Computed values

According to r2SCAN meta-GGA, PdPtNi2 [P4/mmm, tetragonal] has a net spin moment of 0.64 μB per atom.